Computed values

At the a mean-field microkinetic model on r²SCAN+rVV10//rev-vdW-DF2 (worse than guessing on published processes) level, Mo thermal ALD on Mo(110) with MoF₅ as the precursor and HCHO as the co-reactant (doses: 10 Pa for 2 s then 100 Pa for 10 s, with 5 s purges) (remark: this model missed its lab check; saturation is unsure, as dense layers rebuild the surface; no growth of Mo, with solid C favoured; that may be false, as this functional puts deposition too far uphill; not yet steady; the outcome rests on a by-product's vapour pressure, which is very unsure) shows a net Mo GPC at 200 °C of 0.00 atoms/nm².